## hydrogen interstitial near the heterointerface of an amorphous HfO₂ film on amorphous In₂O₃, 2.3 Å from interface 1 in a-In₂O₃, bonded to 1 O for q = +1 and to 2 In for q = -1
HSE results
remark: one site in one model; shallow levels aren't counted; includes a wider rearrangement of the stack
q for E_VBM ≤ E_F ≤ E_CBM in a-In₂O₃: 1 e